Simulation summary

compound	symmetry	functional	E − E(Cmmm) [meV atom⁻¹]
monoclinic VW	P2_1/m, No. 11	PET-OMAD-S (machine-learned potential)	-0.60